First-principles data

Q: What does scalar-relativistic LDA give for the lutetium–tantalum neutral-atom pair in isolation (lowest electronic state found, classical scattering, repulsive part of the potential, vs. center-of-mass energy) (remark: not checked against measurements)?
A: The momentum-transfer cross section at 100 eV is 4.96 Å², the momentum-transfer cross section at 300 eV is 3.36 Å², the momentum-transfer cross section at 1000 eV is 2.06 Å² and the momentum-transfer cross section at 3000 eV is 1.23 Å².

Task: estimate the HSE06 result for the (W_{Hf} + V_{O}) complex in monoclinic HfO₂ (charge -2, spin 1, on the O site with 3 Hf at a mean 2.08 Å, about C1 symmetry, nucleus: Hf with 6 O at 2.07 to 2.40 Å and 1 W at 2.77 Å, 2.77 Å from the atom with the most spin) (remark: hardly checked against measurements for such a metal; the ground state is unsure; the isotropic part lacks core polarization).
Answer: hafnium-177 hyperfine interaction tensor eigenvalue closest to zero -7.90 MHz, ¹⁷⁷Hf principal hyperfine coupling constant (middle by magnitude) -12.9 MHz and ¹⁷⁷Hf A-tensor eigenvalue of largest magnitude -16.7 MHz

Task: estimate the r2SCAN with half a core hole result for an O atom (neighbours Zn at 1.94 Å (which has 4 O), Zn at 1.99 Å (4 O), Zn at 2.06 Å (4 O), Zn at 2.07 Å (4 O); 3.94 Å from the defect) at an O vacancy (charge 0; the missing O was bonded to 4 Zn; nearest metals Zn at 1.2 Å, Zn at 1.5 Å, Zn at 2.6 Å, Zn at 3.0 Å and Zn at 3.0 Å) in amorphous In-Zn oxide (In:Zn = 1:3) (1 eV broadening, energy scale calibrated to ZnO's measured peak) (remark: such values missed their lab check; a learned potential made the glass; it may ionize in a larger cell; includes a lasting rearrangement of the glass).
Answer: leading-edge position of the O K-edge XAS at σ_abs = 0.25 Mb 531.47 eV, E_centroid (O K-edge XAS, 528–548 eV) 538.69 eV and photon energy at the only peak of the oxygen K-edge X-ray absorption spectrum 536.6 eV

Task: estimate the r2SCAN+rVV10 result for one In atom on free-standing pristine monolayer InSe (at the transition state for passing through).
Answer: d⊥ from the sheet mid-plane 1.54 Å, Bader effective charge of In, positive for electron loss 0.43 e and Hirshfeld spin population of In, N↑ − N↓ 0.09 μ_B

Task: estimate the DD-PBE0 on HSE06 geometries result for Pb_{Al} in sapphire (Al₂O₃) (charge 0, spin 1/2, about C3 symmetry, nucleus: O with 4 Al at 1.81 to 2.01 Å, 4.21 Å from the atom with the most spin, mean of 3 alike) (remark: the sign means little, as η is near 1).
Answer: CQ(¹⁷O) -2.24 MHz

Q: What does PBEsol give for TiO2 (P42/mnm) (rutile-type structure, in tension along [001], other stresses relaxed) (remark: not checked against measurements; in r2SCAN an instability sets in before the peak)?
A: The engineering strain corresponding to the ideal tensile strength is 37.5 %.

Q: What does PBEsol ΔSCF on r2SCAN+rVV10 geometries give for a Si atom (in BrSi; bonded to Br, and to 4 Co of the surface) of reacted SiBr4 (split into BrSi (on Co) and 3 × Br (on Co)) on bare Co(0001) (coverage 1.19 per nm²) (remark: not checked against measurements; other products may be lower)?
A: The XPS chemical shift of Si 2p3/2 vs. Si bonded to 4 Br in SiBr₄(g) (adsorbate-free surface work function added) is -4.61 eV.

Q: What does LAK on r2SCAN geometries give for an O atom (bonded to 1 In and 2 Ga; 2.94 Å from the defect) at interstitial H (charge -1; as H on metal; nearest metals In at 1.8 Å, In at 2.3 Å, Ga at 2.4 Å, Ga at 2.7 Å and Ga at 3.1 Å) in amorphous indium gallium zinc oxide with an atomic ratio of In:Ga:Zn = 1:3:2 (remark: such values missed their lab check; a learned potential made the glass; usually not the lowest form at this charge; includes a lasting rearrangement of the glass)?
A: The ¹⁷O QCC (C_Q) is 5.09 MHz.

Task: estimate the optB88-vdW//rev-vdW-DF2 result for the TiSi₂(131) surface step SiBr₃I(ad) → SiBr₃(ad) + I(ad) (Strukturbericht C54, Si/Ti-terminated, cell edges a < b < c) (remark: the same calculation in rev-vdW-DF2 missed its lab check; an adsorbate has partly split; it probably has a faster way to split; no saddle, as the path falls straight to the products; the top lies below the separated reactants or products).
Answer: barrier along the proposed path, relative to the adsorbed reactant -0.08 eV

Q: What does RPBE//r2SCAN+rVV10 give for the reaction O-As(OEt)2* + Sb(SiMe3)3 → O-As(OEt)(Sb(SiMe3)2)* + SiMe3(OEt) (ligand swap with a co-reactant; following O-H* + As(OEt)3 → O-As(OEt)2* + EtOH; the grafted As is bonded to one O of the surface) on α-cristobalite SiO2(101) with 4.9 single silanols per nm² (1.63 nm² cell) (remark: not checked against measurements)?
A: The reactant adsorption energy (negative if bound) is 0.24 eV, the reaction energy ΔE, separated reactants → separated products is -0.47 eV, the best-site reaction energy including product desorption, from separated reactants to separated products (best of the sites found) is -0.25 eV, the reaction energy from separated reactants to adsorbed products, before desorption is -0.04 eV and the energy needed to release the adsorbed product into the gas phase is -0.43 eV.

Task: estimate the harmonic transition-state theory on optB88-vdW//rev-vdW-DF2 result for O₂(ad) → 2 O(ad) on the hfac-precovered Ru(0001) surface, 1.3 hfac per nm² (1.59 nm² cell, hfac: hexafluoroacetylacetonate) (remark: the same calculation in rev-vdW-DF2 missed its lab check on clean surfaces' barriers; any barrier to entering the layer is left out; no saddle was found on the path).
Answer: log10 of the reactive sticking probability at 300 °C, assuming no blocking by the layer 0.0

Task: estimate the ωB97M-V/C-PCM//B3LYP-D4 result for the reaction in water of the HF₂⁻ anion with the silicon nitride model compound Si(OH)₃-NH₂ to break the Si–N bond (associative attack at 1 molar etchant, with 4 more water molecules included explicitly) (remark: this method missed its lab check; ωB97M-V's Si-N barriers are far below those from measured etch rates).
Answer: maximum Gibbs energy rise from the reactants or any minimum to a later transition state at 25 °C 28.8 kJ mol⁻¹ and log10 of the Eyring rate constant per bond (s⁻¹) at 25 °C and 1 M etchant 7.8

Q: What does PBEsol give for diffusion of Cu along the Σ11 (113)[11̄0] symmetric tilt GB in fcc Al (remark: the same calculation in r2SCAN missed its lab check)?
A: The migration barrier of the Cu_Al–V_Al complex in the [11̄0] direction is 0.36 eV, the migration barrier of the Cu_Al–V_Al complex in the [332̄] direction is 0.61 eV, the Cu interstitial(cy) migration barrier along [11̄0] is 1.15 eV and the Cu interstitial(cy) migration barrier along [332̄] is 1.33 eV.

Q: What does rev-vdW-DF2 give for a single P adatom on clean GaN(101̄0) (remark: not checked against measurements)?
A: The adatom binding energy relative to the free atom (negative = bound) is -2.958 eV.

Task: estimate the r2SCAN+rVV10 result for NO on the 2×1 reconstructed Ge(100) surface terminated by one H per dimer atom (molecular adsorption, coverage 0.78 nm⁻²) (remark: at best metastable, as a reacted form is lower in r2SCAN+rVV10).
Answer: total Bader charge summed over the adsorbate atoms, net of nuclear charge -0.11 e, ΔE_vac on adsorption 0.06 eV and absolute value of the Hirshfeld magnetic moment on the adsorbate 0.95 μ_B

Task: estimate the RPBE result for a Si dangling bond (backed by two Si and one O) near the interface of HfO2 on Si(001) (0.4 Å into the Si from interface 1, the upper (001) face of Si against HfO2, total charge 0, reaction: Si• + H2S → Si-SH + H) (remark: one path at one site in one model; the bonds that change differ from those named; the released atom ends up bonded, not free; not checked against measurements).
Answer: reverse activation energy 0.20 eV